[r2SCAN] Ir2Rh3 (P21/m): mean atomic volume = 13.9 Å³/atom
[r2SCAN] BaAg2Au (R3m): unscreened Drude plasma energy = 4.09 eV, unscreened plasma energy (minimum over polarisation directions) = 2.42 eV, position of the lowest plasmon resonance = 7.09 eV, LSPR quality factor −ε′/ε″ (λ = 633 nm) = 0.80, solar-weighted absorptance of an optically thick sample = 41 %, luminous transmittance of a 10 nm thick film = 47 %